Calculated properties

When the asymmetric Σ17 (1 -5 5)/(-7 -1 1) boundary between fluorite CoSi2 grains misoriented by 61.9° with carbon in interstitial boundary sites (site at rank 97 of 107 in descending stability according to a machine-learned interatomic potential, solute atoms per area 0.99 nm⁻²) is calculated with RPBE (remark: not checked against measurements), the segregation energy from its most stable site in bulk CoSi2 (negative if bound) is 1.18 eV.